r2SCAN+rVV10 run on Ca2PI in R-3m finished: magnetic moment = 0.00 μB per atom
r2SCAN meta-GGA run on Zr3Ir5Be2 in P4/mbm finished: magnetic moment = 0.00 μB per atom
r2SCAN+rVV10 run on LiLaSb in P-6m2 finished: magnetic moment = 0.30 μB per atom
r2SCAN meta-GGA run on SnNb16V15O80 in Cm (remark: the magnetic order is undecided) finished: magnetic moment = 0.01 μB per atom
r2SCAN meta-GGA run on Lu2Te3 in Fddd finished: magnetic moment = 0.00 μB per atom
HSE06+D3 run on Bi2In4S9 in P21/m finished: magnetic moment = 0.00 μB per atom
r2SCAN+rVV10 run on PbHg2I6 in C2/c finished: magnetic moment = 0.00 μB per atom
r2SCANh run on Tl3NbTe4 in I-43m finished: magnetic moment = 0.00 μB per atom
r2SCAN+rVV10 run on ZnSbO3 in R3 finished: magnetic moment = 0.00 μB per atom
r2SCAN meta-GGA run on PaSbO5 in Pmma finished: magnetic moment = 0.00 μB per atom
r2SCAN meta-GGA run on SrTl2 in P63/mmc finished: magnetic moment = 0.00 μB per atom
r2SCAN meta-GGA run on Cu4TeSe5 in Pmmn finished: magnetic moment = 0.00 μB per atom
r2SCAN meta-GGA run on BaRh5Sb3 in Cmcm finished: magnetic moment = 0.00 μB per atom
r2SCAN meta-GGA run on BaThPd2P2 in P-3m1 finished: magnetic moment = 0.00 μB per atom
r2SCAN meta-GGA run on LiZnP in F-43m finished: magnetic moment = 0.00 μB per atom
r2SCAN meta-GGA run on Ti11O18 in P1 (remark: the magnetic order is undecided) finished: magnetic moment = 0.01 μB per atom
r2SCAN meta-GGA run on NpSn3 in Pm-3m finished: magnetic moment = 0.00 μB per atom
r2SCAN meta-GGA run on AuHf8Zr7O32 in P1 (remark: the magnetic order is undecided) finished: magnetic moment = 0.02 μB per atom
r2SCAN meta-GGA run on antifluorite Na2S in Fm-3m finished: magnetic moment = 0.00 μB per atom
r2SCAN+rVV10 run on MgHg4S5 in I-4m2 finished: magnetic moment = 0.00 μB per atom
r2SCAN meta-GGA run on Y3GaN in Pm-3m finished: magnetic moment = 0.00 μB per atom
r2SCAN+U run on Ca8La8Co7Nb8VO48 in P1 finished: magnetic moment = 0.07 μB per atom
r2SCAN meta-GGA run on SrCaO2 in Pnma finished: magnetic moment = 0.00 μB per atom
r2SCAN meta-GGA run on K2(NO2)(NO3) in Ima2 finished: magnetic moment = 0.00 μB per atom
r2SCAN+rVV10 run on Ba5In4Te4S7 in Imm2 finished: magnetic moment = 0.00 μB per atom
r2SCANh run on SrAg8Cd15Al8S32 in I-4 finished: magnetic moment = 0.00 μB per atom
r2SCAN meta-GGA run on CuZn2AlS4 in I-42m finished: magnetic moment = 0.00 μB per atom
r2SCAN+rVV10 run on C14 HfAl2 finished: magnetic moment = 0.00 μB per atom
r2SCAN+rVV10 run on K2Ca2Si2O7 in P63/mmc finished: magnetic moment = 0.00 μB per atom
B3LYP run on Cu8TiSi3S12 in P1 finished: magnetic moment = 0.00 μB per atom
r2SCAN+U run on Zn16TiW7O32 in C2 finished: magnetic moment = 0.00 μB per atom
r2SCAN+rVV10 run on Ag2HgSnTe2Se2 in P1 finished: magnetic moment = 0.00 μB per atom